Calculated properties

DFT-r2SCAN gives Al at the Ga position in Ga2Se2Te (I41md) (1 out of 12) a substitution energy of -0.64 eV.